Simulation summary

With PET-OMAD-S (machine-learned potential), we obtain for Ge2 Se1 Te3 Zn2 (space group P3m1) (remark: doubtful: it includes the strain energy of another functional's geometry) a formation energy per atom of -0.1 eV atom⁻¹.

Calculations on Bi2YS4I (space group C2/m) with BLYP (remark: doubtful: it includes the strain energy of another functional's geometry) yield a formation energy per atom of -0.9 eV atom⁻¹.

Calculations on B1 In5 N5 P1 (space group Cm) with PET-MAD-S 1.6 (machine-learned potential) yield a formation energy per atom of 0.0 eV atom⁻¹.

Calculations on ordered Mg₀.₅Zn₀.₅O (space group R-3m) with PBEsol+D3(BJ) (remark: doubtful: it includes the strain energy of another functional's geometry) yield a formation energy per atom of -2.1 eV atom⁻¹.